Computed values

Crystal; Space group; Functional; Calculated bandgap [eV]
Pb7SnSe8; #225; HSE06 hybrid DFT; 0.33